Simulation summary

Cd6S4SeTe in Cm, monoclinic by r2SCAN meta-GGA => mean electron mass 0.13 m_e
AlGaIn8P6Sb4 in C2, monoclinic by r2SCAN meta-GGA => mean electron mass 0.05 m_e
Cs2Pt3Te4 in Fmmm, orthorhombic by DFT (PBEsol) => mean electron mass 0.61 m_e
Pb5SSe3Te in I4mm, tetragonal by HISS => mean electron mass 0.37 m_e
RbAgS3 in C2/c by DFT (PBEsol) => mean electron mass 0.42 m_e
Se2Te in C2, monoclinic, nanosheet, 3 layers by HISS => mean electron mass 0.58 m_e
Ag2AlBO4 in I-4, tetragonal by optPBE-vdW => mean electron mass 0.40 m_e
Au2CsP in Cmcm, orthorhombic by N12 (remark: doubtful) => mean electron mass 0.23 m_e
CdMg2O5Zn2 in Imm2, orthorhombic by r²SCAN+D4 => mean electron mass 0.26 m_e
Mo2S4Te2W in Cm, monoclinic, nanosheet, 2 layers by rVV10 (remark: doubtful) => mean electron mass 1.02 m_e
ZrRhAs in F-43m by DFT (PBEsol) => mean electron mass 0.31 m_e
4H-cadmium bromide, nanosheet, 2 layers by r²SCAN+D4 => mean electron mass 0.33 m_e